First-principles data

## CaNbVO6 (space group #1)
DFT-PBEsol results
formation energy per atom: -2.77 eV/atom

## ScRuGe (space group P-62m)
DFT-r2SCAN results
formation energy per atom: -0.85 eV/atom

## Li2HfTeO6 (space group #146)
DFT-r2SCAN results
formation energy per atom: -2.33 eV/atom

## RbLuS2 (space group R-3m)
DFT-r2SCAN results
formation energy per atom: -2.10 eV/atom

## SrAcAlGeO6 (space group F-43m)
DFT-HSE06 results
formation energy per atom: -2.86 eV/atom

## CuMg2I5 (space group #63)
r²SCAN+rVV10 results
formation energy per atom: -0.93 eV/atom

## Li2Si3B2O10 (space group #152)
DFT-r2SCAN results
formation energy per atom: -2.77 eV/atom

## BPN2 (space group #4)
DFT-r2SCAN results
formation energy per atom: -0.65 eV/atom

## KNaBeH4 (space group P63)
DFT-r2SCAN results
formation energy per atom: -0.32 eV/atom

## AgAuI2Cl2 (space group #15)
r²SCAN+D4 results
formation energy per atom: -0.36 eV/atom

## SrCuSn2 (space group #63)
DFT-r2SCAN results
formation energy per atom: -0.47 eV/atom

## Ti2IrB2 (space group #65)
DFT-r2SCAN results
formation energy per atom: -1.04 eV/atom